| compound | theory | remark | activation barrier from the separately adsorbed reactants [eV] |
|---|---|---|---|
| step in which adsorbed CH3CCH and adsorbed O react to give adsorbed CH3CC and adsorbed OH on Mo(321) | rev-vdW-DF2 | this method missed its lab check | 1.42 |
| conversion of surface-bound cyclo[C(C(CH2)2)CHCHC(CH3)CHCH] to cyclo[C(C(CH2)2)CCHC(CH3)CHCH] by O adatoms, with OH* as co-product, on Ru(10-15) | RPBE//rev-vdW-DF2 | - | 1.82 |